{"formula": "Ga3PAs2", "sg": "No. 156", "case": "P3m1 order with 17% unlike pairs", "xc": "PET-MAD-S 1.6+D3(BJ) (machine-learned potential)", "energy per atom referenced to the P63mc atomic arrangement [meV atom⁻¹]": -1.504}
{"formula": "In3PAs2", "sg": "No. 156", "case": "P3m1 order with 17% unlike pairs", "xc": "DFT (PBEsol)", "energy per atom referenced to the P63mc atomic arrangement [meV atom⁻¹]": -0.265}